Calculated properties

- tetragonal GaSb2Te (P4/mmm), (110) face: r2SCAN+rVV10 work function Φ 4.51 eV
- hexagonal BaTh3As4 (P63/mmc), (0001) face: r2SCAN+rVV10 work function Φ 2.00 eV